At the PBEsol (partly with r²SCAN force constants) + T-matrix and Boltzmann transport level, a vanadium dopant on a carbon site in 3C-SiC (+3 charge state, V relaxes to an interstitial-like position next to the vacated site, phonon scattering by free carriers not included) (remark: the same calculation in r2SCAN missed its lab check on dopants that give free carriers; the defect's scattering is probably a little low; may not be converged in the phonon mesh) shows a κ_L at room temperature with 1 × 10¹⁷ defects/cm³ of 479 W m-1 K-1, a lattice thermal conductivity (LTC) with 1 × 10^18 defects/cm^3 at room temperature of 453 W m-1 K-1, a phononic thermal conductivity at room temperature with 1 × 10¹⁹ defects per cubic centimetre of 331 W m-1 K-1 and a κ_latt(300 K) at a defect concentration of 1×10²⁰ cm⁻³ of 152 W m-1 K-1.